Compound	Symmetry	Method	Result
tetragonal CaAlSi	I4_1md	PBEsol	logarithmic average phonon frequency ω_log 7.8 meV; defect-free London length λL 73 nm; clean-limit coherence length 49 nm; relative spread of the superconducting gap Δk across the Fermi surface 35 %; twice the first moment of the Eliashberg function α²F(ω) 254 meV²
Zr2Se	Pnnm	r2SCAN	enthalpy of formation -1.06 eV atom⁻¹